With DFT-HSE06, we obtain for In<sub>2</sub>ZnSiTe<sub>4</sub> [I-42m] an enthalpy of formation of -0.28 eV/atom.
Calculations on Cd<sub>3</sub>N<sub>2</sub> [C2/m] with optB88-vdW (remark: doubtful: it includes the strain energy of another functional's geometry) yield an enthalpy of formation of 0.44 eV/atom. In experiments on Cd3N2 (Ia-3), the formation enthalpy is 39.8 kcal/mol (298 K).
With MACE-MPA-0 (machine-learned potential), we obtain for LuAsO4 [P4/nbm] an enthalpy of formation of -2.49 eV/atom.
With WC, we obtain for MnHfH<sub>6</sub> [R-3m] (remark: doubtful: it includes the strain energy of another functional's geometry) an enthalpy of formation of -0.18 eV/atom.
With DFT-r2SCAN, we obtain for Au<sub>2</sub>Te<sub>2</sub>Se [C2/m] an enthalpy of formation of 0.01 eV/atom.
With DFT-PBEsol, we obtain for LiMg<sub>2</sub>Ir<sub>3</sub>Ni<sub>3</sub>Ga<sub>3</sub> [Imm2] an enthalpy of formation of -0.37 eV/atom.
Calculations on Ca<sub>2</sub>CdSnN [P4/mmm] with r2SCAN+D3(BJ) yield an enthalpy of formation of -0.63 eV/atom.
Calculations on Ag2Pd2AuSn [P1] with r2SCAN+SOC yield an enthalpy of formation of -0.21 eV/atom.
Calculations on Si<sub>3</sub>As<sub>4</sub> [Fd-3m] with DFT-PBEsol yield an enthalpy of formation of 0.12 eV/atom.
Calculations on WRe<sub>2</sub>S<sub>2</sub>Se<sub>4</sub> [Cm] with DFT-PBEsol (remark: doubtful: it includes the strain energy of another functional's geometry) yield an enthalpy of formation of -0.41 eV/atom.
With DFT-r2SCAN, we obtain for K<sub>2</sub>ThSb<sub>2</sub> [P-3m1] an enthalpy of formation of -0.75 eV/atom.
With DFT-r2SCAN, we obtain for MoPt3 [P4/mmm] an enthalpy of formation of -0.28 eV/atom.
With LAK, we obtain for Zn2SiGeSb4 [I-4] (remark: doubtful: it includes the strain energy of another functional's geometry) an enthalpy of formation of -0.06 eV/atom.
With DFT-PBEsol, we obtain for Ta<sub>3</sub>NbCr<sub>8</sub> [P-4m2] an enthalpy of formation of -0.10 eV/atom.
With PET-MAD-S 1.6 (machine-learned potential), we obtain for TaVMoRu [P4mm] an enthalpy of formation of -0.33 eV/atom.
Calculations on Sc2NiGa [P4/mmm] with DFT-PBEsol yield an enthalpy of formation of -0.58 eV/atom.
With r2SCAN+SOC, we obtain for RbLiCdF<sub>6</sub> [P312] an enthalpy of formation of -2.07 eV/atom.
Calculations on In2AlGaS2TeSe [Pm] with DFT-PBEsol yield an enthalpy of formation of -0.48 eV/atom.
Calculations on LaYCu<sub>2</sub>Ga<sub>2</sub> [P-3m1] with DFT-PBEsol yield an enthalpy of formation of -0.49 eV/atom.
With r2SCAN+D3(BJ), we obtain for SrCaMg<sub>4</sub>Zn<sub>2</sub>Sn<sub>2</sub> [Amm2] (remark: doubtful: it includes the strain energy of another functional's geometry) an enthalpy of formation of -0.36 eV/atom.
Calculations on YLiSTe [R-3m] with PET-OMAD-S (machine-learned potential) yield an enthalpy of formation of -1.58 eV/atom.
With DFT (LDA), we obtain for MgPt3Se8 [R-3m] (remark: doubtful: it includes the strain energy of another functional's geometry) an enthalpy of formation of -0.39 eV/atom.
Calculations on Mg<sub>6</sub>LaTi [P4/mmm] with DFT-r2SCAN (remark: not the ground state) yield an enthalpy of formation of 0.04 eV/atom.
Calculations on Rb<sub>6</sub>Au<sub>2</sub>IBr<sub>3</sub> [C2] with WC (remark: doubtful: it includes the strain energy of another functional's geometry) yield an enthalpy of formation of -1.21 eV/atom.
With DFT-HSE06, we obtain for ZrTiClF5 [I4mm] (remark: not the ground state) an enthalpy of formation of -3.36 eV/atom.
Calculations on Pt<sub>2</sub>GeSi [Cm] with WC yield an enthalpy of formation of -0.48 eV/atom.
With DFT-r2SCAN, we obtain for SrCuAgPbSSe<sub>3</sub> [P1] an enthalpy of formation of -0.73 eV/atom.
With OFR2, we obtain for In<sub>2</sub>GaAlP<sub>3</sub>As [Cm] an enthalpy of formation of -0.40 eV/atom.
Calculations on W<sub>5</sub>GeSi<sub>4</sub> [P4/mmm] with PET-MAD-S 1.6 (machine-learned potential) yield an enthalpy of formation of 0.12 eV/atom.
With SevenNet-0 (machine-learned potential), we obtain for K<sub>2</sub>NaCuF<sub>6</sub> [Fm-3m] an enthalpy of formation of -2.29 eV/atom.
With WC, we obtain for CsBeAs [P4/nmm] an enthalpy of formation of -0.34 eV/atom.
With DFT (LDA), we obtain for MgYAgAu [I4/mmm] an enthalpy of formation of -0.54 eV/atom.